Within r2SCAN+rVV10, a sheet of PtS₂ (P3̄m1) (4-layer) is found to have an E_vac − E_VBM of 5.52 eV.